- thermal ALD of Rh on Rh(111) using Rh(hfac)(CO)$_{2}$ followed by O$_{2}$, doses: 10 Pa for 2 s then 100 Pa for 10 s, with 5 s purges, hfac: hexafluoroacetylacetonate: a mean-field microkinetic model on rev-vdW-DF2 (worse than guessing on published processes) (remark: this model missed its lab check; the model has no sink for the precursor's carbon, so any that stays limits growth; no growth of Rh, with solid RhO2 favoured; that may be false, as this functional puts deposition too far uphill) net Rh loading per cycle at T = 300 °C 0.00 atoms/nm²
- thermal ALD of RhSi on Si-terminated MnP-type RhSi(011) (b < a < c) using Rh(CH$_{2}$CHCH$_{2}$)$_{3}$ followed by SiH$_{4}$, doses: 10 Pa for 2 s then 100 Pa for 10 s, with 5 s purges: a mean-field microkinetic model on rev-vdW-DF2 (worse than guessing on published processes) (remark: this model missed its lab check; growth from the precursor alone may be false; the precursor already loosens a ligand as it lands; the model has no sink for the precursor's carbon, so any that stays limits growth; self-limited growth) net Rh loading per cycle at T = 200 °C 3.2 atoms/nm², net Si loading per cycle at T = 200 °C 4.3 atoms/nm², net Rh loading per cycle at T = 300 °C 3.3 atoms/nm², net Si loading per cycle at T = 300 °C 4.4 atoms/nm²